SnZn7S7Se (P3m1)
functional: r²SCAN
conduction-band effective mass: 0.96 mₑ

CS2 (P42/mnm)
functional: TPSS
remark: doubtful
conduction-band effective mass: 1.50 mₑ

La3AgO6 (P2/m)
functional: GGA-PBEsol
remark: doubtful
conduction-band effective mass: 1.81 mₑ

alpha-TeO2 (P41212), +3% (001) biaxial strain, out-of-plane dimension fixed
functional: LAK
conduction-band effective mass: 0.92 mₑ

Mg4Sn3GeAs8 (P1)
functional: mBEEF
conduction-band effective mass: 0.11 mₑ

BaTa2Sb2O11 (Cm), on the lattice of SrTa2Sb2O11
functional: r²SCAN
conduction-band effective mass: 0.55 mₑ

HfZrMo4O16 (C2), 5 GPa
functional: GGA-PBEsol
remark: doubtful
conduction-band effective mass: 2.04 mₑ

ordered GaSe0.75S0.25 (Cm), +2.25% [010]/[100] shear strain
functional: SCAN
conduction-band effective mass: 0.17 mₑ

Rb2LaBiS4 (P2/m)
functional: MS2
conduction-band effective mass: 0.43 mₑ

Al3Ga3S6TeSe2 (Cm)
functional: BLYP+D3(BJ)
remark: doubtful
conduction-band effective mass: 0.38 mₑ

Zn5S3Se2 (R3m), -2.25% uniaxial strain along [0001], other dimensions held
functional: r²SCAN
conduction-band effective mass: 0.17 mₑ

ordered Mg0.5Cd0.5Se (Amm2), at the lattice parameters of MgCdTe2
functional: r²SCAN
conduction-band effective mass: 0.21 mₑ

Al6Se5S (P3m1), biaxial ε∥ = +3%, (0001) plane
functional: rev-vdW-DF2
conduction-band effective mass: 0.43 mₑ

Sn3SiS4Se4 (P2/m)
functional: r2SCAN+D3(BJ)
conduction-band effective mass: 0.38 mₑ

Rb2KCu3P2 (R-3m)
functional: GGA-PBEsol
conduction-band effective mass: 0.45 mₑ

CsTlIn2Cl4 (P2/m)
functional: HSE
remark: doubtful
conduction-band effective mass: 0.43 mₑ

Ca2LaNbO6 (P21/c), +1% uniaxial strain along [001], other dimensions held
functional: r²SCAN
conduction-band effective mass: 1.17 mₑ

Ba3CaHf2Se8 (P-3m1)
functional: DFT-LDA
conduction-band effective mass: 0.40 mₑ

CaBi2O6 (P-31m), +1% biaxial strain in the (10-10) plane, other dimensions held
functional: GGA-PBEsol
conduction-band effective mass: 0.33 mₑ

Rb2InBiBr6 (R3)
functional: GGA-PBEsol
conduction-band effective mass: 0.33 mₑ

Cs2HfCl4Br2 (C2/m)
functional: HSE
conduction-band effective mass: 2.02 mₑ

ZrTeBrI (R3m)
functional: HSE06+D3(BJ)
conduction-band effective mass: 0.83 mₑ

Pb2Y2ZnW2O12 (R-3), +0.5% biaxial strain in the (0001) plane
functional: r²SCAN
conduction-band effective mass: 1.84 mₑ

Ga8AsP3Sb4 (C2), at the lattice parameters of Al8AsP3Sb4
functional: GGA-PBEsol
conduction-band effective mass: 0.03 mₑ